At the derived from the RPA on formation and cohesion (on r2SCAN's orbitals) level, orthorhombic Cu1 Ga1 S4 Sn1 [Imma, no. 74] shows a random-phase approximation (RPA) formation energy E<sub>f</sub> normalized per S atom of -1.08 eV.

At the r²SCAN level, tetragonal Al1 Mo3 V4 [P4/mmm, no. 123] shows a D<sub>calc</sub> of 7.52 g/cm3, an energy relative to competing phases of 42 meV per atom, a cohesive energy (E<sub>coh</sub>) of 5.06 eV/atom and a DOS at E<sub>F</sub> of 0.55 per eV per atom.

According to r²SCAN, hexagonal Co1 H3 K1 [P6<sub>3</sub>/mmc, no. 194] (remark: the magnetic order is undecided) has a total magnetic moment per atom of 0.00 μB per atom.

According to r²SCAN, orthorhombic Ba4 Cu6 Nd2 O13 [Pmmm, no. 47] has a D<sub>calc</sub> of 6.62 g/cm3, an energy relative to competing phases of 1 meV per atom and a DOS at E<sub>F</sub> of 0.27 per eV per atom.

At the r²SCAN level, the (01-1) surface of Fe7Al12 [P-1] shows a surface formation energy of 1.73 J/m².

According to r²SCAN, CuMn2S4 [Fd-3m] has a formation energy of -0.79 eV/atom.

At the r²SCAN level, hexagonal Ag3 Al2 Ba1 [P6/mmm, no. 191] shows a D<sub>calc</sub> of 6.52 g/cm3, an energy relative to competing phases of 110 meV per atom, a cohesive energy (E<sub>coh</sub>) of 3.15 eV/atom and a DOS at E<sub>F</sub> of 0.59 per eV per atom.

Experimentally, VO2 (monoclinic, P21/c) has a density of 4.65 g/cm³ (X-ray density). At the HSE06 level, monoclinic vanadium dioxide [C2, no. 5] shows a calculated direct gap E<sub>g</sub>^dir of 2.23 eV, a D<sub>calc</sub> of 4.03 g/cm3 and an energy relative to competing phases of -35 meV per atom.

At the r²SCAN level, trigonal Al1 Co4 Fe1 [P3m1, no. 156] shows a G of 106 GPa and a tensile modulus of 268 GPa.

According to PBEsol, SnMo6Se8 [R-3] has a cell volume per atom of 20.3 A^3/atom.

According to r²SCAN, the (210) surface of Ti2CrRh [P4/mmm] has a surface formation energy of 2.50 J/m².

At the r²SCAN level, rhombohedral potassium hexafluoroiridate(V) [R-3, no. 148] shows a cell volume per atom of 14.6 A^3/atom.